Simulation summary

r2SCAN gives La2Pt (I4/mcm) an electronic DOS in a window of about ±0.2 eV centered on the Fermi energy of 1.041 states/eV per atom, an orientationally averaged unscreened plasma frequency of 3.734 eV, an unscreened plasma energy in the basal plane of 3.248 eV, a Drude ħω_p (c-axis component) of 4.553 eV, an orientationally averaged ρλ figure of merit of 15.69 10⁻¹⁶ Ω m² and a resistivity–mean free path product in the basal plane of 18.42 10⁻¹⁶ Ω m².